r²SCAN+rVV10 with HSE06 band edges run on Rb2PtS2(001) grown on TeO2(100) finished: VBO (film relative to the substrate) = 2.06 eV, CBO (film relative to the substrate) = 0.35 eV
r²SCAN+rVV10 run on TiAlN2(001) [rock salt (100)]/OsP2(101) junction (remark: this method failed a lab check: work of separation) finished: work of separation = 2.75 J/m2
r2SCAN run on largely disordered Ni3Hf/ZrO2 interface, with 4.5 interfacial O atoms per nm² (remark: a learned potential made the glass; this method failed its lab check) finished: gate electrode EWF = 3.907 eV
r²SCAN with hybrid band edges run on Nd0.7Al0.3O1.5/GaN (remark: a learned potential made the glass; this method failed a lab check: barrier for electrons; 4f levels left out) finished: electron injection barrier = 1.661 eV
dielectric-dependent PBE0 run on CaO/single-layer MoTe2 (remark: a learned potential made the glass; this method failed its lab check) finished: calculated forbidden gap width of the dielectric = 4.768 eV
r²SCAN+rVV10 run on Co2B(101)/Zr5Te4(110) junction finished: work of separation = 2.20 J/m2, minimum distance across the interface d_min = 2.48 angstrom, contact potential = 1.12 eV
r²SCAN+rVV10 run on Cmcm InPO4(010) on P42/mnm MgF2(101) finished: work of separation = 0.78 J/m2, minimum distance across the interface d_min = 1.91 angstrom, interface dipole = 0.93 eV
r²SCAN+rVV10 run on Pnma LaCrO3(001) on Pm-3m LaAlO3(110) finished: work of separation = 3.87 J/m2, minimum distance across the interface d_min = 1.89 angstrom, interface dipole = 0.03 eV
r²SCAN+rVV10 with HSE06 band edges run on Y3Ge5(010) contact on trigonal SiO2(10-10) (remark: this method failed a lab check: a barrier's change between two metals on one substrate) finished: electron Schottky barrier = 3.01 eV, hole Schottky barrier = 4.86 eV
r²SCAN+rVV10 run on Ni2Si(001)/Ba2ZrS4(001) junction finished: minimum distance across the interface d_min = 2.16 angstrom, interface dipole = 1.71 eV
r²SCAN+rVV10 with HSE06 band edges run on C2/c NdNbO4(22-1) on P-3m1 ZrSe2(0001) (remark: 4f levels left out) finished: VBO (film relative to the substrate) = -2.51 eV, CBO (film relative to the substrate) = 1.83 eV
r2SCAN run on W alloyed with I (T = 700 K) finished: ΔG_seg at grain boundaries = -2.360 eV, segregation energy at the most favourable site = -3.271 eV, volume change per solute atom = 4.646 Å³
r²SCAN+rVV10 run on Gd2Ti2O7(110)/Ge(110) junction finished: work of separation = 0.79 J/m2, minimum distance across the interface d_min = 1.92 angstrom, interface dipole = -1.38 eV
r2SCAN run on ErZn12 on CdTe(110) finished: interface energy = 0.59 J/m2
r²SCAN with HSE06 band edges run on Zr2Ni/O-terminated diamond(111) stack (remark: this method failed its lab check) finished: electron Schottky barrier = 3.68 eV, hole Schottky barrier = 1.62 eV
r²SCAN+rVV10 run on R-3c TeO3(01-12) on R-3m GaGeTe(0001) finished: work of separation = 0.79 J/m2, minimum distance across the interface d_min = 1.96 angstrom, interface dipole = 3.84 eV
r²SCAN+rVV10 run on P63/mmc Ti2AlN(0001) on Fm-3m Pt(111) finished: work of separation = 6.59 J/m2, minimum distance across the interface d_min = 2.39 angstrom, contact potential = -0.93 eV
r2SCAN run on TiAl on InAlAs2(001) finished: interface energy = 0.34 J/m2
r²SCAN+rVV10 run on ZrPtGe(001)/Cu3PSe4(010) junction (remark: this method failed a lab check: work of separation) finished: work of separation = 1.68 J/m2
r²SCAN with HSE06 band edges run on crystalline NbRh on amorphous HfO2 (remark: a learned potential made the glass; doubtful) finished: hole Schottky barrier = 3.823 eV
r²SCAN with HSE06 band edges run on Nb3Ga/diamond(111) stack (remark: this method failed its lab check) finished: electron Schottky barrier = 3.93 eV, hole Schottky barrier = 1.37 eV
r²SCAN+rVV10 with HSE06 band edges run on HfSe3(001) grown on InTaO4(110) finished: VBO (film relative to the substrate) = 1.73 eV, CBO (film relative to the substrate) = -2.81 eV
r²SCAN+rVV10 run on P-3m1 La2O3(0001) on I-42d MgSiAs2(110) finished: work of separation = 0.90 J/m2, minimum distance across the interface d_min = 1.65 angstrom, interface dipole = -0.78 eV
r²SCAN with HSE06 band edges run on NbPd3/InAlAs2(110) stack (remark: this method failed its lab check) finished: electron Schottky barrier = 0.41 eV, hole Schottky barrier = 0.95 eV